Formula & Space group & Method & Remark & Result \\
\hline
W$_2$ZnCuSr$_4$O$_{12}$ & P4/m & r2SCAN+U & - & avg. Bader charge (Sr) 1.64 e; avg. Bader charge (Cu) 1.30 e; avg. Bader charge (Zn) 1.40 e; avg. Bader charge (W) 3.16 e; avg. Bader charge (O) -1.30 e \\
intermetallic Sc$_2$Au$_3$In & P-3m1 & r2SCAN meta-GGA & - & calculated bandgap 0.00 eV \\
K8SnSb4 & Fd-3m & r2SCAN+rVV10 & - & effective mass of electrons 0.22 mₑ \\
NH$_4$CH$_2$O$_2$N & Ibam & r2SCAN+rVV10 & - & calculated minimum direct energy gap 5.60 eV \\
PdSe6Cl2 & P21/c & r2SCAN+rVV10 & - & stiffness matrix element C$_{11}$ 21.1 GPa; stiffness matrix element C$_{12}$ 7.5 GPa; stiffness matrix element C$_{13}$ 14.9 GPa; stiffness matrix element C$_{22}$ 83.0 GPa; stiffness matrix element C$_{23}$ 18.6 GPa; stiffness matrix element C$_{33}$ 38.1 GPa \\
tantalum platinum carbide (Ta$_4$Pt$_2$C) & Fd-3m & r2SCAN meta-GGA & - & unscreened plasma energy of the conduction electrons 1.79 eV; energy of the lowest plasmon mode 20.15 eV; solar absorptivity of the opaque material 44 %; daylight transmittance of a 10 nm film 20 %; mean imaginary part of the interband dielectric function from 800 to 2500 nm 45 \\
intermetallic Zr$_4$TiIn$_3$ & I4/mmm & r2SCAN meta-GGA & - & ρλ along the worst axis 39.1 ×10⁻¹⁶ Ω m² \\
Na2BiGaBr6 & R3 & r2SCAN+rVV10 & - & shortest Bi–Br distance 2.87 Å; shortest Na–Br distance 2.91 Å; shortest Ga–Br distance 3.01 Å \\
rubidium strontium chloride (Rb$_2$SrCl$_6$) & C2/m & r2SCAN+rVV10 & - & energy above the convex hull 66 meV atom⁻¹; cohesive energy per atom 3.28 eV per atom; density 2.79 g/cc \\
FeCaBN & P4/nmm & r2SCAN meta-GGA & - & volume 12.1 Å³ per atom \\
calcium lanthanum palladium antimonide (CaLaPd$_5$Sb$_2$) & P4/mmm & r2SCAN meta-GGA & - & width of the hyperbolic frequency range 0.00 eV; mean imaginary part of the interband dielectric function from 800 to 2500 nm 34 \\
CrFe4Al3 & P4/mmm & r2SCAN meta-GGA & - & formation energy per atom -0.07 eV per atom \\
yttrium platinum selenide (Y$_2$PtSe) & R-3m & r2SCAN meta-GGA & - & volume 24.5 Å³ per atom \\
barium gold germanide (Ba$_2$Au$_2$Ge) & C2/m & r2SCAN meta-GGA & - & daylight transmittance of a 10 nm film 41 %; width of the hyperbolic frequency range 0.00 eV; mean imaginary part of the interband dielectric function from 800 to 2500 nm 26 \\
CrCl$_2$F$_4$ & C2/m & r2SCAN+rVV10 & - & ⟨V$_{Bader}$⟩(Cr) 7.1 Å³; ⟨V$_{Bader}$⟩(Cl) 22.2 Å³; ⟨V$_{Bader}$⟩(F) 13.6 Å³ \\
AlCuP$_2$Se$_6$ & R3 & r2SCAN+rVV10 & - & avg. Bader charge (Cu) 0.43 e; avg. Bader charge (Al) 2.18 e; avg. Bader charge (P) 0.39 e; avg. Bader charge (Se) -0.56 e \\
C$_{32}$H$_{34}$N$_4$O$_{10}$ & P-1 & r2SCAN + SOC & - & SOC-induced valence-band spin splitting 0.00 meV; valence-band linear Rashba/Dresselhaus spin-splitting coefficient 0.00 eV Å; conduction band spin-splitting energy 0.00 meV; conduction-band spin-splitting constant α 0.00 eV Å \\
rubidium americium bromide (Rb$_2$AmBr$_6$) & C2/m & r2SCAN+rVV10 & - & m*$_h$ (5° off [101]) 0.95 mₑ; hole effective mass m$_h$* at 29° from [001] 2.9 mₑ; m$_h$* along b 5.4 mₑ \\
Sr3HfRuO7 & I4mm & r2SCAN meta-GGA & - & average spin moment m$_s$ per Ru site including the moments it induces 2.06 μB \\
triclinic AmVSiO5 & P-1 & r2SCAN+U & - & zz component of the Si electric-field-gradient tensor in its principal axis system 0.79 ×10²¹ V/m²; EFG asymmetry parameter η at the Si site 0.54 \\
rubidium thulium neptunium sulfide (Rb$_3$Tm$_3$NpS$_8$) & R-3m & HSE06 hybrid DFT & 4f levels left out & calculated minimum direct energy gap 2.98 eV \\
FeCuCa$_2$O$_3$Se & P4/nmm & r2SCAN meta-GGA & - & ⟨V$_{Bader}$⟩(Ca) 12.2 Å³; ⟨V$_{Bader}$⟩(Cu) 13.0 Å³; ⟨V$_{Bader}$⟩(Fe) 7.9 Å³; ⟨V$_{Bader}$⟩(O) 13.8 Å³; ⟨V$_{Bader}$⟩(Se) 25.9 Å³ \\
yttrium cobalt iridium phosphide (Y$_2$CoIr$_3$P$_4$) & P-4m2 & r2SCAN meta-GGA & - & partial DOS of Y 4d states at E$_F$ per eV and Y atom 0.54; partial DOS of Co 3d states at E$_F$ per eV and Co atom 0.61; partial DOS of Ir 5d states at E$_F$ per eV and Ir atom 0.32; partial DOS of P 3p states at E$_F$ per eV and P atom 0.23 \\
rutile GeO2 & P42/mnm & r2SCAN meta-GGA & - & n(Ge 4s) per atom summed over filled states 0.6; barycentre of the filled part of the Ge 4s band referenced to the valence band edge E$_v$ -8.55 eV; n(Ge 4p) per atom summed over filled states 1.0; barycentre of the filled part of the Ge 4p band referenced to the valence band edge E$_v$ -5.33 eV; n(O 2p) per atom summed over filled states 5.0; barycentre of the filled part of the O 2p band referenced to the valence band edge E$_v$ -3.41 eV \\